LiMnVO4 in Cmcm, N substituting for O (4-fold site), 12.5% N by PBEsol (remark: not the ground state) -> net μ_spin per cell 9 μ_B, maximum local spin moment 3.394 μ_B
trigonal ordered GaSe0.75S0.25 in P3m1, No. 156, Fe incorporated on the Ga sublattice (site 4 of 4), doped at 1 in 16, biaxially strained by +2% in the (0001) plane by PBE+D3(BJ) (remark: doubtful) -> net μ_spin per cell 3 μ_B
zinc-blende AlP in F-43m, neutral Al vacancy, 54-atom cell by LDA (remark: doubtful: the moment doesn't fit the electron count, so bands are partly filled on this k-mesh) -> net μ_spin per cell 1.25 μ_B, maximum local spin moment 0.226 μ_B
rhombohedral MnSe in R-3m, No. 166, neutral Mn antisite on the Se site, 28-atom simulation cell by TPSS -> net μ_spin per cell 3 μ_B, maximum local spin moment 4.239 μ_B